DFT results

BaAgP (space group P-6m2) (-1.5% uniaxial strain along [0001]) was studied in DFT-PBEsol, where its ΔE vs. the undeformed cell equals 1.576 meV/atom and its applied uniaxial stress (σ > 0 for tension) equals -1.296 GPa.
TaNbSiC3 (space group No. 156) was studied in PET-OMat-S (machine-learned potential) (remark: without LO-TO splitting), where its ω_max(Γ) equals 701 cm^-1.
Within SevenNet-0 (machine-learned potential), MgLu2O4 (space group Cmce) is found to have an E_form of -3.23 eV/atom.
AgAuCaGeTe4 (space group No. 82) was studied in DFT (r2SCAN), where its E_form equals -0.42 eV/atom.
Within DFT-PBEsol, ordered Mg0.2Zn0.8Se (space group No. 119) (remark: without LO-TO splitting) is found to have an ω_max(Γ) of 333 cm^-1.
Within DFT (LDA), Ba2YAsO6 (space group No. 225) (remark: doubtful: it includes the strain energy of another functional's geometry) is found to have an E_form of -2.96 eV/atom.
ordered Cs0.5K0.5MgSb0.25As0.75 (space group No. 107) was studied in DFT-PBEsol, where its average volume per atom equals 30.0 Å³ per atom.
CaPdAgZn (space group No. 160) was studied in WC, where its near-Fermi-level density of states (DOS, window half-width ≈ 0.2 eV) equals 0.389 states/eV per atom and its average electron speed at the Fermi level equals 8.192 10⁵ m/s.
chalcopyrite AgGaSe2 (space group I-42d) was studied in DFT (r2SCAN), where its lattice parameter a equals 6.015 angstrom, its c equals 11.00 angstrom, its density equals 5.600 g/cc and its mean nearest-neighbour distance equals 2.480 angstrom. Measurements on AgGaSe2 (I-42d) find a = 5.985, c = 10.9 Å (chalcopyrite, 298 K) and a density of 5.84 g/cm³ (chalcopyrite, X-ray).
Within r²SCANh, Si3GeSn2 (space group I-4m2) (+2% biaxial strain in the (001) plane) is found to have a calculated electronic band gap of 0.60 eV.
palladium ditelluride (PdTe2) (space group No. 164) was studied in DFT (r2SCAN), where its lowest optical phonon frequency at Γ (imaginary shown as negative) equals 76.48 cm^-1.
Ca4AsTe2Cl (space group No. 139) was studied in LDA (VWN) (remark: doubtful), where its electron effective mass m* equals 0.37 m0.
Within rVV10, Hf3Se3S2Te (space group No. 1) is found to have a calculated electronic band gap of 0.43 eV.
Within DFT-PBEsol, V2TaSn (space group No. 63) is found to have an E_form of -0.11 eV/atom.
Al4In3Ga (space group P4/mmm) was studied in DFT-PBEsol, where its near-Fermi-level density of states (DOS, window half-width ≈ 0.2 eV) equals 0.438 states/eV per atom.
Within hybrid DFT (HSE06), BaCuAgO2 (space group No. 15) is found to have an average distance from Cu to its 2 nearest neighbors of 1.822 angstrom and an average distance from Ag to its 2 nearest neighbors of 2.093 angstrom.